Calculated properties

| Crystal | Symmetry | Method | Remark | Result |
|---|---|---|---|---|
| rhombohedral AlGaInO6Sc | R3 | PBE | doubtful | directional harmonic mean hole mass ⟨1/mh*⟩⁻¹ 2.002 m_0 |
| rhombohedral AsCa3O8P | R3m | PBEsol | - | average volume per atom 12.0 Å^3/atom |